First-principles data

Within DFT-r2SCAN, an O atom (bonded to 1 In and 2 Ga; 2.71 Å from the defect) at an O vacancy holding one H (charge +1; as H on metal; the missing O was bonded to 1 In, 2 Ga and 1 Zn; nearest metals Ga at 1.9 Å, Zn at 2.1 Å, In at 2.3 Å, Ga at 2.5 Å and Ga at 2.9 Å) in am-InGaZnO$_4$ (remark: such values missed their lab check; a learned potential made the glass) is found to have a ¹⁷O quadrupolar coupling constant C_Q of 5.44 MHz and an asymmetry parameter η of the electric field gradient tensor of 0.34.